Calculated properties

Calculations on one impact of a neutral 25 eV Ar atom on reconstructed F-terminated a-Al2O3 surface (vertical incidence, aimed 0.1 Å from the highest Al, line passing 0.84 Å from an F at z = +1.3 Å and 0.10 Å from an Al at z = 0 (z up from the top), slab 0 K, depth below the host's top atom, negative above) with r2SCAN molecular dynamics (remark: one trajectory, not a mean; a learned potential made the glass) yield a slab kinetic energy at 63.4 fs of 10.72 eV, a slab kinetic energy at 91.9 fs of 9.73 eV, a slab kinetic energy at 120.9 fs of 9.21 eV, a slab kinetic energy at 146 fs of 8.78 eV, a slab kinetic energy at 173.7 fs of 8.95 eV and a slab kinetic energy at 215.4 fs of 9.01 eV. Calculations on an O atom (bonded to 2 Ga and 1 Zn; 3.82 Å from the defect) at an O vacancy holding two H (charge 0; as two H on metals; the missing O was bonded to 2 Ga and 1 Zn; nearest metals Ga at 1.7 Å, Ga at 1.9 Å, Zn at 2.0 Å, Zn at 3.0 Å and Ga at 3.1 Å) in gallium zinc oxide (amorphous, 2 Ga per 1 Zn) with r2SCAN meta-GGA (remark: not checked against measurements; a learned potential made the glass; with the core hole its sign may differ) yield a ΔE_B(O 1s, initial state) with respect to the pristine-film O average of 0.01 eV and an initial-state O 1s core-level binding energy shift relative to the same atom in the defect-free structure of 0.04 eV. With HSE06 on r2SCAN geometries, we obtain for an In atom (bonded to 5 O at 2.14 to 2.16 Å) in amorphous multicomponent oxide with In, Ga and Zn cations in a mole ratio of 5:1:3 (no defects, quench #5) (remark: such values missed their lab check, which had only other elements; a learned potential made the glass) a C_Q (e²qQ/h) of ¹¹⁵In of 270 MHz. With r2SCAN+rVV10, we obtain for the band of the symmetric C-H stretch of CH3 bonded to C (one mode per cell) at the reacting site after the step Si-H* + Ru(EtCp)(dmpd) → Si-Ru(EtCp)* + Hdmpd (dmpd = 2,4-dimethylpentadienyl) on Si(100)-(2×1), with one H on each dimer atom (1.2 nm² cell) (remark: not checked against measurements; the product may have lower forms) an out-of-plane IR intensity per cell of 1.6 km/mol. Calculations on a Ga atom (bonded to 5 O; 3.92 Å from the defect) at interstitial H (charge +1; as a hydroxyl; nearest metals Zn at 2.3 Å, Zn at 2.4 Å, Zn at 2.4 Å, Zn at 2.6 Å and Ga at 3.6 Å) in amorphous Ga-Zn oxide (Ga:Zn = 1:1) with HSE06 on r2SCAN geometries (remark: such values missed their lab check; a learned potential made the glass) yield a ⁷¹Ga quadrupolar coupling constant C_Q of -17.8 MHz. Calculations on one hafnium atom incorporated on the silicon sublattice of CoSi2 at 3.8 Å below the Co/Si-terminated (110) face with rev-vdW-DF2 yield a h_Hf above the clean-surface top atomic plane of -3.67 Å, a distance of Hf from the ideal lattice position of 0.13 Å, a Hf–Co nearest-neighbour distance of 2.42 Å, a Hf–Si nearest-neighbour distance of 2.74 Å, a Bader charge of the hafnium atom of 1.38 e and a maximum displacement of the host atoms of 0.24 Å. Calculations on Sn on P's site in InAl3P4 (space group P-43m) (an ordered alloy) with G0W0@r2SCAN + r2SCAN relaxation energies (remark: the host's gap may be too narrow; not converged with the cell's size; not checked against measurements) yield a (0/1+) charge transition level above the VBM of 0.68 eV and a (1-/0) charge transition level above the VBM of 1.19 eV. Calculations on the N-Nb pair (NS–NbW) in 2H-tungsten disulfide (space group P6_3/mmc) (2H phase, experimental lattice parameters, 0 charge state, Cs symmetry) with RPBE yield an average N–W bond length over 2 bonds to the defect N of 2.000 Å. With rev-vdW-DF2, we obtain for the reaction Ir(C2H4)2(acac)(g) → Ir(s) + C2H4(g) + 5/2 C2H2(g) + 2 CO(g) + 3 H2(g) (acac: acetylacetonate) (remark: this method missed its lab check, putting depositions too far uphill) a ZPE-uncorrected reaction energy (electronic energies only) of 8.60 eV, a free energy change of the reaction at 200 °C, 1 bar of each gas of 2.30 eV, a free energy change of the reaction at 300 °C, 1 bar of each gas of 1.20 eV and a free energy change of the reaction at 400 °C, 1 bar of each gas of 0.10 eV. With rev-vdW-DF2, we obtain for the band of the O-H stretch of hydrogen-bonded OH bonded to two Hf (one mode per cell) at the reacting site before the step O-H* + HfCl4 → O-HfCl3* + HCl on a-HfO2 with 6.7 surface OH sites per nm² (1.2 nm² supercell) (remark: such values missed their lab check in r2SCAN+rVV10; one small patch, and a learned potential made the glass) a harmonic wavenumber of 3329 1/cm. Calculations on an O atom (bonded to 3 In; 2.79 Å from the defect) at interstitial H (charge +1; as a hydroxyl; nearest metals In at 2.7 Å, In at 2.7 Å, In at 2.7 Å, In at 3.2 Å and In at 3.8 Å) in glassy In2O3 with LAK on r2SCAN geometries (remark: such values missed their lab check; a learned potential made the glass; the structure isn't a minimum in HSE06) yield a ¹⁷O QCC (C_Q) of 4.73 MHz. With LAK on r2SCAN geometries, we obtain for an O atom (bonded to 2 In and 1 Ga; to 1 In, 1 Ga and 1 Zn without the defect; 2.54 Å from the defect) at interstitial H (charge -1; as H on metal; nearest metals Ga at 1.6 Å, In at 2.1 Å, Zn at 2.9 Å, Zn at 3.4 Å and Zn at 3.4 Å) in amorphous multicomponent oxide with In, Ga and Zn cations in a mole ratio of 1:2:1 (remark: such values missed their lab check; a learned potential made the glass; usually not the lowest form at this charge; includes a lasting rearrangement of the glass) a ¹⁷O QCC (C_Q) of 5.10 MHz. Calculations on mode I cleavage on (101) in vanadium trialuminide (space group I4/mmm) (tI8 D0₂₂, Al/Al termination, cut between layers 0.85 Å apart) with r2SCAN meta-GGA (remark: r2SCAN probably overstates the clean faces' magnetism) yield a decohesion stress at 1.4 Å opening without atomic relaxation of 14.9 GPa, a decohesion stress at 1.9 Å opening without atomic relaxation of 8.20 GPa, a decohesion stress at 2.6 Å opening without atomic relaxation of 4.13 GPa and a decohesion stress at 3.6 Å opening without atomic relaxation of 1.47 GPa. With r2SCAN meta-GGA, we obtain for a Ge dangling bond (backed by three Ge) with added F near the interface of GeO2 on Ge(001) (model 2) (0.0 Å into the Ge from interface 2) (remark: one site in one model; shallow levels aren't counted; a lower structure may be missing) a charge state stable for all Fermi levels in the Ge band gap of 0.00 e. With r2SCAN meta-GGA, we obtain for Be on Ga's site next to interstitial H in zinc-blende GaSb (space group F-43m) (charge 0, C3v symmetry, local vibrational mode: the 4th highest of 4, a bend or wag of H across its bonds to Be and Sb, 2-fold degenerate) a harmonic wavenumber of 262 1/cm. With r2SCAN+rVV10 on r2SCAN geometries, we obtain for one impact of a neutral 25 eV H atom on bare MgO(100) (incident along the normal, on a line that passes 1.09 Å from O at the top and 1.11 Å from Mg at the top, slab at 0 K, at the moment of the greatest force on the projectile) (remark: not checked against measurements; one trajectory, not a mean) a relative potential energy (reference: substrate at rest, projectile far from the surface) of 16.82 eV. With r2SCAN+rVV10, we obtain for a Cl interstitial defect (Cl_i) in galena (lead sulfide) a chlorine Bader net charge at a total defect charge of -1 of -0.66 e. Calculations on a cluster of 2 manganese atoms on a silanized, (101)-oriented α-cristobalite SiO2 substrate with 2.4 trimethylsilyloxy and 2.4 OH groups per square nanometre (lowest total energy among the structures sampled, no cluster-surface reaction) with r2SCAN+rVV10 (remark: this method missed its lab check; may include a change of the surface itself; an atom lies within the surface; rests on an intact structure that is metastable against reacting with the surface) yield an energy released per atom on forming the adsorbed cluster from free gas-phase atoms (positive if exothermic) of 0.66 eV. With LAK ΔSCF on r2SCAN geometries, we obtain for an In atom (neighbours O at 2.07, 2.09, 2.11, 2.14 and 2.15 Å; nearest metal In at 2.96 Å; 2.2 Å from the defect) at an O vacancy (charge +2; the missing O was bonded to 4 In; nearest metals In at 2.2 Å, In at 2.5 Å, In at 2.5 Å, In at 2.6 Å and In at 3.1 Å) in amorphous multicomponent oxide with In, Ga and Zn cations in a mole ratio of 4:1:1 (remark: not checked against measurements; a learned potential made the glass; without the cell's charged background, about 0.2 eV higher per unit of positive charge) an In 3d core-level shift (CLS) from the mean In binding energy in the pristine film of 0.50 eV. Calculations on the etch step *GaCl + HCl(g) → *GaCl-Cl + H (on 1 N), where Cl is shared with Ga and Ga (HCl splitting its H-Cl bond) on GaN(0001) with 0.75 ML Cl (relative to top-layer Ga) (starting geometry around one Ga atom: Ga-N bonds of 1.94, 1.95 and 1.97 Å, Ga-Cl bond of 2.17 Å, in a cell of 1.05 nm²) with HSE06-D3(BJ)//r2SCAN+rVV10 (remark: not checked against measurements; a higher saddle may lie on the way; a lower path may exist; the polar slab has an unscreened field; the saddle covers only a later part of the step) yield a reaction barrier with respect to the adsorbed reactant of 2.05 eV, a saddle-point energy relative to the separated reactants of 1.83 eV and an overall activation barrier (maximum energy increase from any state to a subsequent one) of 2.05 eV. Calculations on cubic zinc-blende Al0.75Sc0.25N with 2.08% of the cations substituted by Mg and 2.08% by Hf (0 GPa, Al34Sc12HfMgN48 quasirandom supercell, single configuration) with HSE06 on r2SCAN+rVV10 geometries (remark: not checked against measurements) yield a relative energy with respect to the wurtzite phase of 114.3 meV per formula unit. Calculations on Ge/Ti-codoped Hf0.5Zr0.5O2 in the antipolar Pbca phase, 6.25 cation% Ge and 6.25 cation% Ti (0 GPa, Hf14Zr14Ge2Ti2O64 quasirandom supercell, single configuration) with DFT-LDA (remark: not checked against measurements) yield a minimum pseudocubic lattice parameter of 4.930 Å, a second-longest pseudocubic lattice parameter of 4.990 Å and a long-axis lattice parameter of the pseudocubic cell of 5.155 Å. With PBEsol on r2SCAN geometries, we obtain for Zr diffusion by exchange with a vacancy in ruthenium aluminide (space group Pm-3m) (substitutional on the Al site, paired with V_Al) (remark: not checked against measurements; a structure wasn't relaxed in its final electronic state; the vacancy wasn't relaxed in its final electronic state; in the lowest pair an atom of Ru has filled the Al vacancy and left its own site empty) a solute–vacancy binding energy (positive = attractive) of 0.14 eV. Calculations on a pair of carbon and nitrogen interstitials in ruthenium (space group P6_3/mmc) (supercell, N_sites = 96) with RPBE on rescaled r2SCAN geometries (remark: not checked against measurements; may not be converged with the k-mesh) yield a maximum binding energy among the configurations examined (attraction positive) of 0.035 eV. With r2SCAN meta-GGA, we obtain for Zn hopping between interstitial positions in bromellite (beryllium oxide) (path: the lowest for long-range travel within one plane, charge +2) (remark: not checked against measurements) a migration energy E_m at ΔV/V_0 = -1.5% (hydrostatic) of 1.100 eV, a migration energy E_m at ΔV/V_0 = +1.5% (hydrostatic) of 1.069 eV, a migration energy at -2% biaxial strain in the (001) plane of 1.032 eV, a migration energy at +2% biaxial strain in the (001) plane of 1.090 eV, a minimum hopping barrier among orientations at ε = -1% under uniaxial stress σ ∥ [100] of 1.080 eV and a minimum hopping barrier among orientations at ε = +1% under uniaxial stress σ ∥ [100] of 1.089 eV. Calculations on an O atom (bonded to 1 Ga and 3 Zn; 2.68 Å from the defect) at interstitial H (charge -1; as a hydroxyl; nearest metals Ga at 2.4 Å, Zn at 2.6 Å, Zn at 2.7 Å, Zn at 2.8 Å and Zn at 2.8 Å) in gallium zinc oxide (amorphous, 1 Ga per 5 Zn) with HSE06 on r2SCAN geometries (remark: such values missed their lab check; a learned potential made the glass; metals trap two of the electrons, and in HSE06 such forms are almost never as stable as charge +1; includes a lasting rearrangement of the glass) yield a ¹⁷O QCC (C_Q) of 1.55 MHz. Calculations on Cl trapped at a vacancy of B in TaB2 (space group P6/mmm) with PBEsol on rescaled r2SCAN geometries (remark: not checked against measurements; the real crystal is probably full of vacancies, unlike this ideal one; the small cell strains the interstitial, raising its energy) yield a log₁₀ c_v for 50% Cl trapping at 100 °C (c_v in vacancies per host atom) of -35.2, a log₁₀ c_v for 50% Cl trapping at 400 °C (c_v in vacancies per host atom) of -20.0 and a log₁₀ c_v for 50% Cl trapping at 800 °C (c_v in vacancies per host atom) of -12.9. Calculations on the wet-etch reaction in which aqueous HF2⁻ breaks the Ge-Ge bond of germanium modeled as a Ge(GeH3)(OH)F-GeH3 cluster (plus 3 explicit H2O, etchant conc. 1 M, proceeding associatively) with PBE0-D3(BJ)/SMD//B3LYP-D4 (remark: this method missed its lab check) yield a Gibbs free energy of the reactant complex relative to the separated reactants at 25 °C of 16.4 kJ mol⁻¹, a free-energy difference at 25 °C (first intermediate, an adduct, minus separated reactants) of 24.4 kJ mol⁻¹, a relative free energy of the bond-cleaved second intermediate bearing a new group on its center (25 °C, sum of isolated reactants set to zero) of 116.5 kJ mol⁻¹, a Gibbs free energy of TS3 (H transfer) relative to the separated reactants at 25 °C of 124.0 kJ mol⁻¹ and a Gibbs free energy change from the separated reactants to the product complex at 25 °C of 14.9 kJ mol⁻¹. With r2SCAN with half a core hole, we obtain for an O atom (of a hydroxyl; neighbours Zn at 2.04 Å (which has 4 O), In at 2.20 Å (6 O), Zn at 2.25 Å (4 O); H at 0.965 Å; 0.97 Å from the defect) at interstitial H (charge +1; as a hydroxyl; nearest metals Zn at 2.6 Å, In at 2.7 Å, Zn at 2.8 Å, In at 2.9 Å and In at 3.2 Å) in indium zinc oxide (amorphous, 5 In per 1 Zn) (spectral broadening 1 eV, measured ZnO peak used as the energy calibration standard) (remark: such values missed their lab check; a learned potential made the glass) an O K-edge absorption onset at a cross section of 0.25 Mb of 533.78 eV, a centre of gravity of the oxygen K-edge X-ray absorption spectrum over 528–548 eV of 539.71 eV, an O K-edge NEXAFS peak position (1st of 3) of 536.1 eV, an energy of the 2nd of 3 maxima in the oxygen K-edge X-ray absorption spectrum of 538.2 eV and an energy of the 3rd of 3 peaks in the O K-edge XAS spectrum of 545.1 eV. With HSE06 hybrid DFT, we obtain for near-interfacial O_i defect in an a-HfO2/a-Al2O3 stack (in a-Al2O3 0.9 Å from interface 2, bound to 2 O at charge +2, to 2 Al + 2 Hf at charge -2, Fermi energy at the a-HfO2 valence-band edge, against the isolated O2 molecule) (remark: one site in one model; its depth differs with its charge; not checked against measurements) a defect formation energy E_f for q = +2 of -0.47 eV and a defect formation energy E_f for q = +1 of 0.68 eV. With r2SCAN+rVV10, we obtain for NH2 adsorbed on fluorinated anatase TiO2(001), with 4.7 terminal F per nm² (coverage 0.78 per nm², intact) (remark: the real surface's reconstruction is left out) a deformation energy of the surface of 0.72 eV, an adsorbate deformation energy of 0.03 eV, an adsorbate-surface interaction energy E_int at the adsorbed geometry of -1.85 eV, an E_c^nl contribution to E_ads of -0.18 eV, a ZPE change on adsorption of 0.13 eV and a maximum adsorbate vibrational wavenumber (harmonic approximation) of 3513 1/cm. Calculations on Al replacing Si at the CoSi2(111)/graphene-bilayer coincidence interface (Si-terminated CoSi2) (substituting for Si 4.6 Å from the interface plane, one solute atom per 1.10 nm², matched at 3:7 surface cells, rotated by 10.9°, graphene strained by 0.1% and 0.1%) with r2SCAN+rVV10 (remark: not checked against measurements; an idealized interface, with no sites tried inside the graphene) yield an E_seg vs. substitutional solute in bulk CoSi2 (E_seg < 0: segregation favored) of -0.04 eV.